{"formula": "Cs2CeCl6", "sg": "P-3m1", "xc": "r2SCAN+rVV10", "theoretical density [g/cc]": 3.60, "energy above the convex hull of competing phases [meV atom⁻¹]": -90, "cohesive energy E_c [eV atom⁻¹]": 3.96}